First-principles data

Ru(0001)-p(2×2)-O (θ = 1/4, hcp sites), surface Ru atom (bonded to 9 Ru, and to Cl of the adsorbate; 1.2 Å below the adsorbate-free surface's top heavy atom; one of 5 alike) beside reacted TiCl4 (split into Cl3Ti (on O and Ru) and Cl (on Ru)), coverage 0.99 per nm² by r2SCAN ΔSCF on r2SCAN+rVV10 geometries (remark: its lab check passed, but had no case like this; other products may be lower) → Ru 3d5/2 core-level binding energy relative to E_F (calibrated against one experimental peak) 279.72 eV, ΔBE(Ru 3d5/2) vs. the substrate peak -0.27 eV, ΔBE_initial(Ru 3d5/2) vs. substrate peak -0.25 eV, core-hole screening contribution to the Ru 3d5/2 BE shift relative to the substrate signal -0.02 eV
bare, unpassivated (110) RuAl, surface Ru atom (bonded to 6 Al and 4 Ru, and to N of the adsorbate; 0.2 Å above the adsorbate-free surface's top heavy atom) beside intact adsorbed HNEt2, coverage 1.00 per nm² by PBEsol ΔSCF on r2SCAN+rVV10 geometries (remark: its lab check passed, but had no case like this; its calibration, in a metal, may not carry over) → Ru 3d5/2 core-level binding energy relative to E_F (calibrated against one experimental peak) 278.85 eV